DFT results

Crystal  Space group  Method  ΘD (elastic) [K]
MgRaSbH  P3m1  PBEsol  224.8
Mg3BeSTe3  R3m  PBEsol  235.3
BaAgAl2Si  Imm2  PBEsol  351.9
PtPd3Ge4  Pm  PBEsol  311.3
Sn2PbSiO8  C2/m  r2SCAN  548.0
Ti5Cu  Cmmm  PBEsol  328.9
potassium hexafluoroosmate(V)  R-3m  HSE12  128.6
MoW4Ta3  Pmm2  PBEsol  302.8
LiIn2NbO6  R3  PBEsol  402.6
Mg3BaTe4  Pm-3m  PBEsol  223.9
Ba4FeCuO6  C2/m  PBEsol  305.3
K3AuI2  I4/mmm  HISS+SOC  119.8
Pb3Sn  R3m  r2SCAN  123.3
Ca2N2H  C2/c  PBEsol  477.1
scandium sesquitelluride  C2/c  PBEsol  241.1
Mg2Cd2ZnS5  I-4m2  PBEsol  275.6
BAl3P3As  Pmm2  GFN1-xTB (tight binding)  453.7
PdCoTi4  Cmmm  HSE06  439.0
Al2GaBSb4  Pm  PET-OMAD-S (machine-learned potential)  281.4
Zn2MgSr  R-3m  PBEsol  233.8
Zn2HgCdTe4  Cm  B3LYP  182.4
Ti4PAsBiSb  P2/m  HSE06  368.2
MoTiC  Cm  PBEsol  615.8
Cd4CaSrSe6  C2  PBEsol  246.0